First-principles data

When Sr2MnN3 [P-1] is calculated with r2SCAN, the Néel temperature is 48 K. When CsEuInTe3 [Cmcm] is calculated with r2SCAN+U, the Néel temperature is 1.6 K, the mean-field ordering temperature is 5.9 K and the Θ_CW is -4.1 K.